DFT results

the hexagonal Laves phase MoBe2 (10-11) surface was studied in r²SCAN+rVV10, where its surface energy per unit area equals 3.61 J/m^2.

the Ba2YAs3 (110) surface in C2/m was studied in r²SCAN (remark: perhaps lowered by a distortion), where its surface energy per unit area equals 0.15 J/m^2.

Within r²SCAN+rVV10, the (210) surface of Hf2Sb3Te in Pnnm is found to have a surface energy per unit area of 0.89 J/m^2.

Within r²SCAN, the FeSi-type RuGe (201) surface is found to have a surface energy per unit area of 1.87 J/m^2.